Calculated properties

## clean Cu(111) surface, surface Cu atom (bonded to 9 Cu, and to Sb of the adsorbate; level with the adsorbate-free surface's top heavy atom) beside intact adsorbed SbCl3, surface coverage 1.14 nm⁻²
r²SCAN+rVV10 results
remark: at best metastable, as a reacted form is lower
shortest bond length Cu-Cu: 2.47 Å
longest bond length Cu-Cu: 2.58 Å
bond length Cu-Sb (to the adsorbate): 2.54 Å